At the PBEsol+DMFT at 600 K, paramagnetic level, FeAl₂O₄ (#74) shows a largest equal-time local moment ⟨m_z²⟩^(1/2) from dynamical mean-field theory (DMFT) of 3.86 μB, a maximum persistent local magnetic moment along one axis in the paramagnetic state (DMFT) of 3.84 μB and a DMFT band gap in the paramagnetic phase of 3.01 eV.
According to PBEsol+DMFT at 600 K, paramagnetic, TiV₂O₄ (#227) has a largest equal-time local moment ⟨m_z²⟩^(1/2) from dynamical mean-field theory (DMFT) of 2.97 μB and a maximum persistent local magnetic moment along one axis in the paramagnetic state (DMFT) of 2.88 μB.